r²SCAN gives a neutral Pt vacancy (site 1 of 4) in Ta2Pt9Ag (space group P4/mmm) (24-atom cell) a near-Fermi-level density of states (DOS, window half-width ≈ 0.4 eV) of 0.448 states/eV per atom. PBEsol+DMFT predicts that the (11-20) surface of HCoOCl (space group P63mc) (4.9 Å film) has a largest local d moment surviving at long times in the paramagnet of 2.897 μB and a highest instantaneous on-site magnetic moment of the d electrons of 2.916 μB. GGA-PBEsol gives indium-site lead (5-fold site) in SrMgIn₃ (space group I4̄m2, No. 119) (1 in 15) a near-Fermi-level density of states (DOS, window half-width ≈ 0.4 eV) of 0.317 states/eV per atom. DD-RSH-CAM predicts that ordered Cd₀.₅Zn₀.₅S (space group I4̄m2, No. 119) has a calculated max. energy gap near E_F of 3.090 eV and a calculated energy gap between occupied and unoccupied states of 3.090 eV. HSE predicts that neutral interstitial boron in Ag₃GaTe₄ (space group I4̄2m, No. 121) (32-atom cell, from the pure elements) (remark: doubtful: it includes the strain energy of another functional's geometry) has an energy of formation of 0.84 eV. r2SCAN+rVV10 predicts that RuOs₂P₁₂ (space group P1̄, No. 2) (remark: doubtful: it includes the strain energy of another functional's geometry) has a ΔE_mix vs. P1̄ OsP₄ and P1̄ RuP₄ of 1.244 meV atom⁻¹. GGA-PBEsol predicts that the (010) surface of CoPt6Ni5 (space group Cmmm) (5.7 Å film) has a vacuum work function of 5.39 eV. LAK predicts that a neutral aluminum vacancy defect (site 1 of 4) in Al₇As₄Sb₃ (space group Imm2, No. 44) (28-atom cell, from the pure elements) (remark: doubtful: it includes the strain energy of another functional's geometry) has an energy of formation of 3.71 eV.